{"compound": "Hf₀.₇₅Zr₀.₂₅O₂:Ge (3.12 cat%) in the monoclinic P21/c phase", "system": "stress-free, one quasi-random Hf23Zr8GeO64 cell", "method": "r2SCAN+rVV10", "cell angle beta [°]": 99.1, "V per cation [Å^3]": 34.39}
{"compound": "P21/c monoclinic phase of Hf₀.₇₅Zr₀.₂₅O₂ with Gd dopants at 12.5% of cation sites and charge-neutralizing O vacancies at 3.12% of sites", "system": "stress-free, one quasi-random Hf21Zr7Gd4O62 cell", "method": "r2SCAN+rVV10", "cell angle beta [°]": 98.8, "V per cation [Å^3]": 35.30}
{"compound": "P21/c monoclinic phase of ZrO₂ with Tb dopants at 18.8% of cation sites and charge-neutralizing O vacancies at 4.69% of sites", "system": "stress-free, one quasi-random Zr26Tb6O61 cell", "method": "r2SCAN+rVV10", "cell angle beta [°]": 98.3, "V per cation [Å^3]": 36.14}